1. InAl5As3P3 [P3m1, no. 156], (0001) biaxial strain, ε = -1%: GFN1-xTB (tight binding) (remark: without LO-TO splitting) highest phonon wavenumber at q = 0 (without LO–TO splitting) 431 cm-1
2. CaLaCoNi [Amm2, no. 38]: DFT (r2SCAN) ΔEf 0.04 eV atom⁻¹
3. Mg2SiGeAs4 [I-4, no. 82]: evGW0@r²SCAN calculated band gap Eg 1.80 eV
4. Ca2LaNbO6 [R3, no. 146], (0001) biaxial strain, ε = +2%: DFT (PBEsol) V/N 14.4 Å³/atom
5. La2PdTe [R-3m, no. 166]: hybrid DFT (HSE06) calculated band gap Eg 0.00 eV
6. GaIBr [C2/m, no. 12]: r²SCAN+D3(BJ) ΔEf -0.90 eV atom⁻¹
7. HfRu2B2 [I4/mmm, no. 139], under 12 GPa pressure: r²SCAN+SOC calculated band gap Eg 0.00 eV
8. V3P [Pm-3n, no. 223]: HISS V/N 11.9 Å³/atom
9. ordered AlP0.5As0.5 [P3m1, no. 156], (0001) biaxial strain, ε = -2.4%: r²SCANh calculated band gap Eg 2.39 eV
10. wurtzite InN: PBEsol on HSE06 bands + SOC (remark: doubtful: the differences between the cells may be largely numerical noise or rounding) mean mobility of electrons over crystal directions at 300 K 6084 cm2/V·s; vs lab value: electron mobility = 3100 cm²/(V s) (300 K)
11. ordered In0.2Al0.8P [I-4, no. 82]: DFT (r2SCAN) (remark: without LO-TO splitting) highest phonon wavenumber at q = 0 (without LO–TO splitting) 440 cm-1
12. Ruddlesden-Popper Ba2SnO4 [I4/mmm], -1.6% biaxial strain in the (001) plane: DFT (PBEsol) strain energy 5.411 meV/atom, half-trace of the in-plane stress tensor (compression negative) -3.465 GPa